formula & space group & functional & volume [Å³/atom] \\
\hline
Cd4SnS3Te2 & I4mm & DFT-PBE & 26 \\